Simulation summary

* SF4 on unpassivated, bare Co(0001), coverage 1.19 per nm², intact: rev-vdW-DF2 (remark: at best metastable, as a reacted form is lower in r2SCAN+rVV10) shortest bond from adsorbate S to surface Co 2.25 Å